| crystal | space group | functional | result |
|---|---|---|---|
| CsAsS$_{2}$ | Cc | r2SCAN with spin-orbit coupling | VBM spin splitting (r2SCAN) 10 meV; conduction-band-edge spin splitting calculated with r²SCAN 2 meV; α$_{R}$ (CBM, r2SCAN) 0.06 eV Å; proportion of conduction band edge spin polarization along one axis, r2SCAN meta-GGA 98 %; overall single-axis fraction of the CBM spin texture (r2SCAN) 98 % |
| lanthanum osmium copper bromide (La$_{6}$Os$_{6}$Cu$_{2}$Br$_{3}$) | P3m1 | DFT-PBE | total magnetic moment per atom 0.00 μB/atom |